Computed values

r2SCAN on HSE06 geometries run on AlN (aluminum nitride), O–Ge complex (O_N–Ge_Al), charge +1, spin 1/2, about Cs symmetry, nucleus: Al with 1 O at 1.84 Å and 3 N at 1.86 to 1.89 Å, 3.3 Å from the atom with the most spin (remark: this charge is never the stable one; the isotropic part lacks core polarization) finished: ²⁷Al Fermi contact coupling A_iso = -4.30 MHz, ²⁷Al anisotropic hyperfine constant b (A∥ = a + 2b) = 0.53 MHz
DD-PBE0 on HSE06 geometries run on α-aluminium oxide, Be substitutional on Al (Be_Al), charge +2, spin 3/2, about C3 symmetry, nucleus: Al with 6 O at 1.83 to 2.00 Å, 1.9 Å from the atom with the most spin, mean of 3 alike (remark: the isotropic part lacks core polarization) finished: ²⁷Al Fermi contact coupling A_iso = -8.38 MHz, ²⁷Al anisotropic hyperfine constant b (A∥ = a + 2b) = 0.50 MHz